Calculated properties

We ran rev-vdW-DF2 on the reaction Cu(P(CH3)3)(acac)* → Cu(P(CH3)3)* + acac* on Al/Cu-terminated η2-CuAl(001) (axes b < c < a) (acac: acetylacetonate) and found that its length of the breaking Cu-O bond in the transition state is 3.00 Å, its imaginary frequency of the transition state (magnitude, rigid slab) is 34 cm^-1, its net adsorbate charge at the transition state from Bader analysis is -1.12 e and its ZPVE correction to the forward barrier height is 0.02 eV.